Computed values

compound & symmetry & system & method & remark & result \\
\hline
Ba2CdB2O6 & C2/m & - & SCAN & doubtful: it includes the strain energy of another functional's geometry & E_form -2.75 eV atom⁻¹ \\
BaSrC2O6 & P21/m, monoclinic & - & hybrid DFT (HSE06) & - & average distance between Sr and its 7 nearest neighbours 2.537 Å \\
CsRb3Te4 & Pm & - & DFT-PBEsol & - & E_form -0.83 eV atom⁻¹ \\
VRh & Cmmm, orthorhombic & +3% biaxial strain in the (100) plane & HISS & - & density of states N(E) averaged over approximately E_F ± 0.2 eV 0.288 states/eV per atom; avg. Fermi velocity v_F 2.623 10⁵ m/s; energy difference ΔE with respect to the unstrained lattice 37.46 meV atom⁻¹; mean in-plane normal stress in the tension-positive convention 14.20 GPa \\
ZrNbV4 & F-43m & - & PET-OMAD-S (machine-learned potential) & - & E_form 0.02 eV atom⁻¹ \\
Zr2InAs & R3m, rhombohedral & - & hybrid DFT (HSE06) & - & calculated band-gap energy 0.00 eV \\
GaAlNAs & P2221, orthorhombic & +1% biaxial strain in the (010) plane & AM05 & doubtful: the average over energy may be far from the value at the Fermi level itself, and can even change the other way & density of states N(E) averaged over approximately E_F ± 0.2 eV 0.171 states/eV per atom \\
SnAlSe & P4/nmm, tetragonal & - & DFT-PBEsol & - & atomic volume 23.2 Å^3/atom \\